Simulation summary

Compound; Space group; System; Functional; Remark; Result
hexagonal ZrO; P-62m; (10-11) surface, 10.4 Å film; GGA-PBEsol; -; surface energy 1.7 J/m2
rhombohedral Ni3PtCo2(0001) surface; No. 166; 18.5-Å-thick slab; r²SCAN; -; surface energy 1.6 J/m2
Sc5Ga2Si; Fmmm; neutral Ga-on-Sc antisite (14-fold site), 32-atom cell, from the pure elements; r2SCAN+SOC; doubtful: it includes the strain energy of another functional's geometry; formation energy 0.2 eV
CdGaNO; Pca21; (110) surface, 8.9 Å film; optB86b-vdW; -; electron affinity 4.8 eV
orthorhombic Rh2CoSe2S2; No. 74; -; r²SCAN; -; density of states within about 0.4 eV of the Fermi level 0.620 states/eV per atom
tetragonal AlCo4Ti3; No. 123; Al-site Pb (Pb_Al), site fraction 1/4; vdW-DF; -; "density of states within about 0.4 eV of the Fermi level 0.857 states/eV per atom; spin polarisation near the Fermi level 19.44 %; net spin moment of the cell 12.24 μB; largest spin moment on one atom 0.825 μB"
hexagonal Ti5Ge3; No. 193; Ge-site Ir (Ir_Ge), site fraction 1/12; r2SCAN+SOC; -; density of states within about 0.4 eV of the Fermi level 0.742 states/eV per atom
La6ZrO12; R-3; neutral O vacancy (next to 1 Zr), 38-atom cell; r²SCAN; -; largest shift of a host atom 0.275 Å